Computed values

DD-RSH-CAM run on ScAl7N8 (Cm), Pt_i, atomically ordered alloy (remark: a lower state may be missing; not converged with the cell's size; this method missed its lab check on levels) finished: zero phonon line (electron capture at charge +1) = 4.11 eV, relaxation energy (electron capture at charge +1) = 0.95 eV, mean phonon energy (electron capture at charge +1) = 68 meV, lower bound on the Huang Rhys factor (electron capture at charge +1) = 14.1, classical barrier to nonradiative capture (electron capture at charge +1) = 2.64 eV, emission peak if radiative (electron capture at charge +1) = 3.16 eV
r²SCAN with HSE06 band edges run on hafnon (HfSiO4), Ag_Hf finished: zero phonon line (hole capture at charge -3) = 4.03 eV, relaxation energy (hole capture at charge -3) = 0.88 eV, mean phonon energy (hole capture at charge -3) = 82 meV, lower bound on the Huang Rhys factor (hole capture at charge -3) = 10.8, classical barrier to nonradiative capture (hole capture at charge -3) = 2.80 eV, emission width at 300 K (hole capture at charge -3) = 0.66 eV
HSE06 run on InAlP2 (P-4m2), Co_In (remark: this method missed its lab check on levels) finished: zero phonon line (electron capture at charge 0) = 1.96 eV, relaxation energy (electron capture at charge 0) = 0.19 eV, mean phonon energy (electron capture at charge 0) = 35 meV, lower bound on the Huang Rhys factor (electron capture at charge 0) = 5.3, classical barrier to nonradiative capture (electron capture at charge 0) = 4.19 eV, emission peak if radiative (electron capture at charge 0) = 1.77 eV
r²SCAN with HSE06 band edges run on Ga3AlP4 (P-43m), Mn_Ga, atomically ordered alloy (remark: this method missed its lab check on levels) finished: zero phonon line (electron capture at charge 0) = 1.62 eV, relaxation energy (electron capture at charge 0) = 0.24 eV, mean phonon energy (electron capture at charge 0) = 34 meV, lower bound on the Huang Rhys factor (electron capture at charge 0) = 7.0, classical barrier to nonradiative capture (electron capture at charge 0) = 1.98 eV, emission width at 300 K (electron capture at charge 0) = 0.28 eV